Calculated properties

crystal  space group  system  theory  remark  result
beta-Si3N4  P63/m  Hf on Si's site next to Hf on Si's site, charge 0, atom: N with 1 Si at 1.67 Å and 2 Hf at 1.98 Å, 2.0 Å from the defect  HSE06 ΔSCF on r2SCAN geometries  such values missed their lab check  ΔE<sub>B</sub>(N 1s) relative to the same site in the perfect lattice -1.22 eV; N 1s core-level shift with respect to the site-averaged pristine bulk value -1.11 eV
reaction Ir(hfac)(CO)2(g) + chd(g) → Ir(s) + 7/6 C6H6(g) + 2 CF3CHO(g) + 2 CO(g)  -  chd: 1,3-cyclohexadiene, hfac: hexafluoroacetylacetonate  r2SCAN+rVV10//rev-vdW-DF2  this method missed its lab check, putting depositions too far uphill  reaction energy from total electronic energies 2.05 eV; ΔG<sub>rxn</sub> (200 °C, each gas at 1 bar) -0.68 eV; ΔG<sub>rxn</sub> (300 °C, each gas at 1 bar) -1.19 eV; ΔG<sub>rxn</sub> (400 °C, each gas at 1 bar) -1.70 eV
amorphous phase of Si<sub>2</sub>N<sub>2</sub>O  -  reaction Si-O + CH3OH → Si-OCH3 + H-O of one molecule with one Si-O bond, site selected as typical, Si–O distance 1.61 Å, first shell of 3 O and 1 N for the attacked Si and 2 Si for the leaving O, Si–O–Si = 114°  r2SCAN+rVV10  barely checked against measurements; a learned potential made the glass; probably about 0.2 eV too low, to judge by coupled cluster on molecules; the attacked bond doesn't fully break  ΔE‡ (relative to the separated gas molecule and glass) 3.57 eV; barrier height from the molecule's lowest-energy configuration adjacent to the bond 2.09 eV
the gas-phase ligand exchange SiH2I2 + Al(CH3)2Cl → SiHClI2 + AlH(CH3)2  -  -  CCSD(T)//ωB97X-D3(BJ)  not checked against measurements  ΔH<sub>rxn</sub> at 298 K 86.3 kJ mol⁻¹
InSe monolayer, free-standing, with one top-side Se point vacancy and one Re atom  -  -  HSE06+rVV10 on r2SCAN+rVV10 geometries  not checked against measurements; assumes that the spin changes freely; leaving the opening costs more  penetration barrier through the sheet from the most stable site 3.84 eV
aqueous [Ce(C<sub>2</sub>H<sub>3</sub>O<sub>2</sub>)<sub>3</sub>(H<sub>2</sub>O)<sub>4</sub>] complex  -  distorted tricapped trigonal prismatic, doublet, ligand bound by 5 carboxyl O; ligand, in any protonation state: acetate  B3LYP-D4/C-PCM with no outer waters  -  d<sub>min</sub>(Ce–O_carboxyl) 2.443 Å; Ce–O(ligand carboxyl) bond length (max.) 2.630 Å; shortest Ce–O(water) distance 2.597 Å; max. cerium–water bond length r(Ce–O<sub>w</sub>) 2.674 Å
amorphous SiO2 with 4.1 OH per nm²  -  reaction O-H* + O-Fe(C5H5)* → (O)2Fe* + CpH (later ligand exchange; following O-H* + FeCp2 → O-Fe(C5H5)* + CpH; the grafted Fe is bonded to one O and one OH of the surface), 1.45 nm² cell  RPBE//r2SCAN+rVV10  r2SCAN+rVV10 missed its lab check on barriers; a spin crossing wasn't calculated; a structure isn't fully relaxed; may be largely strain; one patch of a glass that a learned potential made; the path was followed in a higher electronic state  reaction barrier 1.56 eV; reverse activation energy from the adsorbed products 1.36 eV; overall activation energy, largest rise from any state to a later one, with desorption included 1.56 eV
H transfer to the surface (Si<sub>2</sub>H<sub>6</sub>* → SiH<sub>3</sub>SiH<sub>2</sub>* + H*) on the Si-terminated CoSi<sub>2</sub>(111) slab with a preadsorbed Cl layer of 9.9 atoms nm⁻²  -  surface cell area 1.12 nm²  r2SCAN+rVV10//rev-vdW-DF2  the same calculation in rev-vdW-DF2 missed its lab check on clean surfaces' barriers; the surface itself rearranges; the layer has a lower arrangement that the search missed; the layer rearranges into a higher form than its reference, and a lower one may exist; may include a further rebuilding of the surface; a lower path may have been missed  E<sub>a</sub> from the adsorbed reactant 2.08 eV